Computed values

In2Si2O7 [C2/m], Ga substituting for Si, 1 in 8 / r2SCAN / total spin moment per cell 1 μB / largest local spin magnetic moment μ_spin 0.370 μB
BiAs3 [R-3m] / PET-OMAD-S (machine-learned potential) / volume 25.3 Å3/atom